DFT results

Within r2SCAN, NiCu$_{2}$O$_{4}$ (I4$_{1}$/a, No. 88) is found to have a density of states within about 0.4 eV of the Fermi level of 0.489 states/eV per atom.
Within LAK, TaNb$_{5}$N$_{6}$ (P$\bar{6}$m2, No. 187) is found to have a density of states within about 0.4 eV of the Fermi level of 0.086 states/eV per atom.
CuGe$_{2}$Zn$_{3}$O$_{6}$ (P4mm, No. 99) (at 6 gigapascals) was studied in LDA (remark: doubtful), where its density of states within about 0.4 eV of the Fermi level equals 0.159 states/eV per atom.
FeCo$_{2}$NiSi$_{8}$ (P4/mmm, No. 123) (at 4 gigapascals) was studied in PBEsol, where its density of states within about 0.4 eV of the Fermi level equals 0.369 states/eV per atom.
Within r2SCAN+D3(BJ), ZrTe2 (Cmce) is found to have a density of states within about 0.4 eV of the Fermi level of 0.229 states/eV per atom.
SrMnTiSe$_{4}$ (Imma, No. 74) (-1.5% equibiaxial strain in (001)) was studied in PBEsol, where its density of states within about 0.4 eV of the Fermi level equals 0.264 states/eV per atom, its spin polarisation near the Fermi level equals 46.40 %, its largest spin moment on one atom equals 4.058 μB, its energy relative to the unstrained cell equals 2.694 meV/atom and its mean in-plane stress, positive in tension equals -1.143 GPa.
Within PBEsol, MnFeTi4O8 (F-43m) (-2% biaxial strain in the (001) plane) is found to have a density of states within about 0.4 eV of the Fermi level of 0.611 states/eV per atom, a spin polarisation near the Fermi level of -38.80 %, a largest spin moment on one atom of 4.156 μB, an energy relative to the unstrained cell of 4.352 meV/atom and a mean in-plane stress, positive in tension of -3.161 GPa.
Within PBE, Mn3Co6Ga2Sn (P-3m1) (-3.6% uniaxial strain along [0001]) is found to have a density of states within about 0.4 eV of the Fermi level of 0.502 states/eV per atom and a largest spin moment on one atom of 2.748 μB.
InWO$_{3}$ (Pm$\bar{3}$m, No. 221) (relaxed from R$\bar{3}$c) was studied in PW91 (remark: doubtful), where its density of states within about 0.4 eV of the Fermi level equals 0.248 states/eV per atom.
Within PBE, ordered Ta$_{0.375}$Nb$_{0.625}$N (P3m1, No. 156) is found to have a density of states within about 0.4 eV of the Fermi level of 0.102 states/eV per atom.
Within r2SCAN, RuCo$_{3}$NiSi$_{10}$ (Cm, No. 8) (at 12 gigapascals) is found to have a density of states within about 0.4 eV of the Fermi level of 0.300 states/eV per atom.
Within PBEsol, Ni4Cu3Al7 (P3m1) is found to have a density of states within about 0.4 eV of the Fermi level of 0.685 states/eV per atom, a spin polarisation near the Fermi level of -26.69 % and a largest spin moment on one atom of 0.622 μB.
Within LDA, ReMo$_{3}$S$_{8}$ (Imm2, No. 44) is found to have a density of states within about 0.4 eV of the Fermi level of 0.235 states/eV per atom.
WVO4 (P21/c) was studied in LDA, where its density of states within about 0.4 eV of the Fermi level equals 0.612 states/eV per atom, its spin polarisation near the Fermi level equals 22.74 % and its largest spin moment on one atom equals 1.364 μB.
Within r2SCAN, Ni$_{7}$Al$_{2}$Pb$_{2}$ (P$\bar{6}$m2, No. 187) is found to have a density of states within about 0.4 eV of the Fermi level of 0.564 states/eV per atom.
ScTaNi2Ga2 (Pmc21) was studied in r2SCAN+rVV10, where its density of states within about 0.4 eV of the Fermi level equals 0.665 states/eV per atom.